First-principles data

At the DFT-r2SCAN level, a C substitutional on O neighboring a H interstitial in monoclinic hafnium oxide in P2_1/c, #14 (charge +3, at a 3-fold site of O, C1 symmetry, local vibrational mode: the 3rd highest of 5, a bend or wag of H across its bond to C) shows a KE(defect H)/KE(mode) of 0.82, a KE(defect C)/KE(mode) of 0.11 and a fraction of the mode's kinetic energy on one O atom 1.45 Å from the defect C atom of 0.06.
According to transition-state theory on optB88-vdW//r²SCAN+rVV10, the reaction Ta(NMe2)5 → Ta(NMe2)4* + NMe2* (Ta(NMe2)5 = pentakis(dimethylamido)tantalum) at a full inhibitor layer of (dimethylamino)trimethylsilane (bound by SiMe3(NMe2) → SiC5H14N* + ½ H2; 2.0 per nm²), less one molecule per cell, on clean W(110) (cell footprint 1.48 nm², gas pressure set to 10 Pa) (remark: not checked against measurements; a product has no bond to the surface, and might desorb; the top may be a constrained point on the way into the layer; with estimated vibrations) has a log10 of the rate constant of the reverse reaction in s⁻¹ at 250 °C of 5.0.
At the DFT-PBEsol level, an Ag interstitial in hexagonal lanthanum oxide (in the most stable geometry along its diffusion pathway) (remark: not checked against measurements) shows a defect relaxation volume in charge state +1 at EF = E_VBM of 11.6 Å^3 and a relaxation volume (charge state +1, electron reservoir at the CBM) of 11.9 Å^3.
At the r²SCAN+rVV10 on rescaled PBEsol geometries level, the solute element In at the (111)-oriented free surface of copper in Fm-3m, #225 (stepped (557) surface, unreconstructed, close-packed {100}-faceted steps, 12.4 Å terraces, In spacing 7.6 Å along the step, referenced to substitutional In on a mid-terrace top-layer Cu site) (remark: not checked against measurements; sensitive to the k-mesh) shows a substitutional site energy at a step-edge Cu position of -0.13 eV, an E_site (solute replacing top-layer Cu at the step foot) of 0.31 eV, a site energy E_site as an adatom attached to the step edge (bulk reference for the extra host Cu atom) of 0.02 eV and an energy of the terrace adatom site, with the extra Cu atom at its bulk chemical potential of 0.59 eV.
At the r²SCAN+rVV10 on rev-vdW-DF2 geometries level, an ordered monolayer of the phosphonic acid C6H7O3P (R-PO(OH)2 → RPO3H* + ½ H2, R = phenyl) on clean Ru(0001) (3.97 molecules per square nanometre, with 2 in the computational cell) (remark: not checked against measurements) shows an average reaction energy per adsorbate (uncoated surface and gas as reference, negative = favourable) of -2.76 eV and a work function of the surface without the monolayer of 5.17 eV.
At the scalar-relativistic LDA level, an isolated neutral Se–Cs atom pair (lowest state found, E(AB) − E(A) − E(B)) (remark: not checked against measurements) shows an energy relative to the separated atoms at R = 2.2 Å of -0.513 eV, an energy relative to the separated atoms at R = 2.4 Å of -2.034 eV and an energy relative to the separated atoms at R = 2.6 Å of -2.711 eV.
At the DFT-r2SCAN level, an O atom (bonded to 2 In and 2 Ga; 2.75 Å from the defect) at interstitial H (charge -1; as H on metal; nearest metals Ga at 1.7 Å, Zn at 1.8 Å, Ga at 2.5 Å, In at 2.9 Å and In at 3.2 Å) in melt-quenched amorphous InGaZnO4 (quench rate 3 K/ps) (remark: such values missed their lab check; a learned potential made the glass; usually not the lowest form at this charge) shows a ¹⁷O QCC (C_Q) of -1.02 MHz and an asymmetry ηQ of the quadrupole coupling tensor of 0.49.
According to DFT-HSE06, Nb on Mo's site beside a vacancy of S in free-standing monolayer 2H-MoS2 (remark: such values missed their lab check) has a (+/0) defect level above the top of the valence band of -0.19 eV, a (+/0) defect level below the bottom of the conduction band of 2.41 eV, a charge-state transition energy E(+1/0) on the absolute vacuum scale of -6.57 eV, a (0/-) defect level above the top of the valence band of 0.87 eV, a (0/-) defect level below the bottom of the conduction band of 1.36 eV and a charge-state transition energy E(0/-1) on the absolute vacuum scale of -5.51 eV.
According to r²SCAN+rVV10, an orthorhombic (Pca2_1) ZrO2(001) ferroelectric capacitor with W-terminated WN(0001) electrodes at zero bias (single-domain slab with 8 cation planes, WN in the NiAs structure strained to fit it, atomically abrupt interfaces, polarization measured from the cubic fluorite structure) (remark: this method missed its lab check; the electrode is strained by up to 6.8%; includes any change in the interface's bonding) has a change in electron Schottky barrier height on polarization reversal (P away from minus toward the electrode) of 0.02 eV, a switching-induced shift of the electron injection barrier, extrapolated to a thick film (P away from minus toward the electrode) of 0.02 eV and an effective screening length of 0.001 angstrom.
At the LAK on r²SCAN geometries level, a Zn atom (bonded to 4 O; 2.28 Å from the defect) at interstitial H (charge -1; as a hydroxyl; nearest metals Zn at 2.3 Å, Zn at 2.4 Å, Ga at 2.4 Å, Zn at 2.7 Å and Zn at 2.9 Å) in amorphous indium gallium zinc oxide with an atomic ratio of In:Ga:Zn = 1:3:6 (remark: such values missed their lab check; a learned potential made the glass; metals trap two of the electrons, and in HSE06 such forms are almost never as stable as charge +1) shows a ⁶⁷Zn quadrupolar coupling constant C_Q of -21.3 MHz.
At the harmonic transition-state theory on r²SCAN+rVV10//rev-vdW-DF2 level, the reaction Cu(cyclo[CH2CH2CHCHCH2CHCHCH])* → Cu* + cyclo[CH2CH2CHCHCH2CHCHCH]* on Al-terminated θ-CuAl2(001) (remark: the same calculation in rev-vdW-DF2 missed its lab check on barriers; the saddle has no imaginary mode on a rigid slab; the surface itself rearranges) shows a lg(k_fwd/s⁻¹) at 200 °C of 6.8, a lg(k_fwd/s⁻¹) at 300 °C of 7.9 and a lg(k_fwd/s⁻¹) at 400 °C of 8.7.
At the B2GP-PLYP-D3(BJ)//ωB97X-D3(BJ) level, the gas-phase dissociative ionization e⁻ + BH(OH2) → B(OH2)⁺ + H + 2 e⁻ (remark: not checked against measurements; a structure keeps a stray imaginary mode; the neutral has a lower form) shows a thermodynamic threshold energy at 0 K of 9.79 eV.